[r²SCAN-L] Sn2Ag (space group I4/mcm): density of states within about 0.4 eV of the Fermi energy = 0.419 states/eV per atom
[DFT-r2SCAN] InMnTi2 (space group Cmmm): density of states within about 0.4 eV of the Fermi energy = 0.514 states/eV per atom
[optB86b-vdW] ZrTiTa2Si2 (space group I4mm): density of states within about 0.4 eV of the Fermi energy = 0.572 states/eV per atom
[DFT-r2SCAN] PtW (space group P-1): density of states within about 0.4 eV of the Fermi energy = 0.533 states/eV per atom, Drude plasma energy ħω_p averaged over directions = 5.897 eV, directionally averaged resistivity–mean free path product = 9.286 10⁻¹⁶ Ω m²
[r²SCAN+SOC] AuZn (space group P4/nmm): density of states within about 0.4 eV of the Fermi energy = 0.309 states/eV per atom
[DFT-HSE06] Cd3MgB8 (space group P6/mmm): density of states within about 0.4 eV of the Fermi energy = 0.166 states/eV per atom, excess enthalpy over a mechanical mixture of P6/mmm MgB2 and P6/mmm CdB2 = 6.782 meV per atom
[SCAN] Ni2PdRhGe2 (space group P4mm): density of states within about 0.4 eV of the Fermi energy = 0.418 states/eV per atom
[DFT-r2SCAN] Sn2PbTe3 (space group P6322): density of states within about 0.4 eV of the Fermi energy = 0.150 states/eV per atom, maximum zone-centre phonon frequency ω_max of the modelled cell = 123.7 1/cm